{"compound": "trigonal AlNbMo4", "space_group": "P-3m1", "method": "r2SCAN+rVV10", "mean atomic volume [Å^3/atom]": 15.8}
{"compound": "Ba2TiCuN", "space_group": "P4/mmm", "method": "PBEsol", "mean atomic volume [Å^3/atom]": 25.2}
{"compound": "rhombohedral CaAl2ZrO6", "space_group": "R3", "method": "PBEsol", "mean atomic volume [Å^3/atom]": 10.1}
{"compound": "orthorhombic Li2ZrO3", "space_group": "Cmmm", "method": "SevenNet-0+D3(BJ) (machine-learned potential)", "mean atomic volume [Å^3/atom]": 10.8}